Computed values

TaRhCo4 in F-43m, Hf substituting for Ta, 1 in 4
functional: PBEsol+DMFT
largest paramagnetic-state d-shell local moment at long times: 0.628 μB
maximum equal-time d-shell moment: 1.556 μB

V3Mo, (100) film, about 9 Å thick ({100} on the underlying cubic axes)
functional: HISS
electron work function: 3.62 eV

MoCr₂ in P6₃/mmc, No. 194
functional: r²SCAN
calculated band gap: 0.00 eV

In3Ga2ScN6 in Pmm2
functional: MACE-MPA-0 (machine-learned potential)
formation energy: -0.39 eV per atom

Ba₂SrV₂O₈ in R3̄m, No. 166, neutral strontium self-interstitial (Srᵢ), 26-atom cell
functional: LDA+U
total spin moment per cell: 2 μB
largest local magnetic moment (spin contribution): 0.960 μB

TiNbC2 in P4/mmm, (110) surface, 8.8 Å film
functional: GGA-PBEsol
electron work function: 3.95 eV

ordered K₀.₅Rb₁.₅TeBr₄I₂ in Pm, No. 6
functional: r²SCAN
average volume per atom: 39.0 Å³/atom

rhombohedral perovskite LaCuO₃, substitutional silver impurity at the copper site (Ag_Cu), 1 in 8
functional: HSE
electronic DOS in a window of about ±0.4 eV centered on the Fermi energy: 0.178 states/eV per atom